Computed values

LDA predicts that the (11$\bar{2}$0) facet of trigonal Ga$_{2}$AlAs$_{3}$ (space group P3m1) (slab thickness = 8.1 Å) (remark: doubtful: it includes the strain energy of another functional's geometry) has a surface energy γ of 0.82 J/m2. optB88-vdW predicts that the (110) facet of tetragonal MgHfN$_{2}$ (space group I$\bar{4}$2d) (slab thickness = 3.4 Å) (remark: doubtful: it includes the strain energy of another functional's geometry) has a surface energy γ of 1.90 J/m2. Measurements on Au (Fm-3m) find a mean surface energy of 1.37 J/m². CHGNet 0.3.0 (machine-learned potential) gives the (111) surface of Au (space group Fm-3m) (14.4 Å film) a surface energy γ of 0.36 J/m2. PBEsol gives the (10-10) surface of AuInO2 (space group R-3m) (5.7 Å film) a surface energy γ of 1.28 J/m2. vdW-DF gives the (10$\bar{1}$1) facet of trigonal Hf$_{2}$N$_{2}$Se (space group P$\bar{3}$m1) (slab thickness = 11.2 Å) (remark: doubtful: it includes the strain energy of another functional's geometry) a surface energy γ of 2.04 J/m2. PBEsol predicts that the (100) facet of monoclinic CoGe (slab thickness = 17.0 Å) has a surface energy γ of 2.02 J/m2. revPBE predicts that the (010) surface of Ge2Sb2Te5 (space group Cm) (9.0 Å film) (remark: doubtful: it includes the strain energy of another functional's geometry) has a surface energy γ of 0.16 J/m2. PET-OMAD-S (machine-learned potential) predicts that the (100) surface of MoAs2 (space group C2/m) (15.8 Å film) has a surface energy γ of 1.28 J/m2. MEAM (force field) predicts that the (100) facet of monoclinic CoCu (space group C2/m) (slab thickness = 10.1 Å) has a surface energy γ of 1.38 J/m2. SevenNet-0 (machine-learned potential) predicts that the (11$\bar{2}$0) facet of trigonal HfSiC$_{2}$ (space group P3m1) (slab thickness = 8.3 Å) has a surface energy γ of 1.95 J/m2. MACE-MPA-0 (machine-learned potential) predicts that the (010) facet of orthorhombic PbSi$_{2}$Ge$_{3}$ (space group Imm2) (slab thickness = 6.1 Å) has a surface energy γ of 0.82 J/m2. r2SCAN predicts that the (11$\bar{2}$0) facet of rhombohedral CdSnTe$_{3}$ (space group R3m) (slab thickness = 8.9 Å) (remark: doubtful: it includes the strain energy of another functional's geometry) has a surface energy γ of 0.04 J/m2. PBEsol gives the (110) facet of tetragonal RuCoAl$_{2}$ (space group P4/mmm) (slab thickness = 6.2 Å) a surface energy γ of 2.48 J/m2. revPBE+D3(BJ) gives the (11$\bar{2}$0) facet of rhombohedral In$_{2}$PSb (space group R3m) (slab thickness = 8.9 Å) (remark: doubtful: it includes the strain energy of another functional's geometry) a surface energy γ of 0.60 J/m2. PET-MAD-S 1.6 (machine-learned potential) gives the (001) facet of CrB-type TaB (slab thickness = 6.3 Å) a surface energy γ of 3.71 J/m2. PBEsol predicts that the (010) surface of GeSiO4 (space group Cmmm) (6.1 Å film) has a surface energy γ of 0.89 J/m2.